Computed values

TASK run on interstitial O near the interface of SiO2 on Si0.5Ge0.5(001) strained to Si, 0.9 Å into the Si0.5Ge0.5 from interface 2, bonded to 2 Si at charge 0, bonded to 2 Si at charge -2 (remark: one site in one model; shallow levels aren't counted; the defect moves or rebonds away from this site) finished: stable charge state across the Si0.5Ge0.5 band gap = 0.00 e